Simulation summary

| Formula | Symmetry | Case | Theory | Specific surface energy [J/m2] |
|---|---|---|---|---|
| tungsten molybdenum silicide (W₂MoSi₆) | Fmmm, #69 | (100) surface, 9.1 Å thin film | SevenNet-0 (machine-learned potential) | 1.26 |